According to B3LYP-D4/C-PCM, the second transition state in the aqueous cleavage of the Si-O bond of Si(CH3)(OCH3)(CH2OC(O)(C(CH3)(=CH2)))-OCH3 by OH⁻ (3 further explicit waters, etchant at 1 mol/L, associative path; at this point: Si-O breaks) has a Si–O(leaving group) distance of 2.450 Å and a magnitude of the unstable-mode frequency of 82 cm^-1.

At the harmonic transition-state theory on rev-vdW-DF2 level, the reaction Cu(hfac)* + O* → Cu(CF3C(O)CC(CF3)O)* + OH* on Cu(111) (hfac: hexafluoroacetylacetonate) (remark: this method missed its lab check on barriers) shows a lg(k_f/s⁻¹) at 200 °C, site-normalised, unit coverages of -3.6, a lg(k_f/s⁻¹) at 300 °C, site-normalised, unit coverages of -0.7, a lg(k_f/s⁻¹) at 400 °C, site-normalised, unit coverages of 1.3 and a log₁₀(k_−1/s⁻¹), reverse step, per site with θ = 1 for each reacting adsorbate, T = 300 °C of 1.1.